Simulation summary

[PBEsol] AlZn2 [Cmcm, orthorhombic]: average volume per atom = 15 A^3/atom
[r2SCAN] Ti2NbV3N6 [R3]: formation enthalpy = -1.3 eV atom⁻¹